Calculated properties

Crystal & Symmetry & Theory & Result \\
\hline
C₁₂H₁₇NO₅S & P-1, triclinic & r2SCAN+rVV10 & effective hole mass 21° away from the [101] direction 8.2 mₑ; effective hole mass 30° away from the [10−1] direction 18 mₑ \\
K₂CuCrS₄ & Fddd, orthorhombic & r2SCAN+rVV10 & magnetization 0.062 T; spin polarization of the density of states at the Fermi level 100 % \\
Y6As5Te & C2/m & r2SCAN+rVV10 & D(E_F) 0.17 per eV per atom \\
KLiHg₂Br₆ & R-3, rhombohedral & r2SCAN+rVV10 shifted to the HSE06 gap & index of refraction at 589 nm for light polarized perpendicular to the c-axis 2.10; n_c(589 nm) 1.75 \\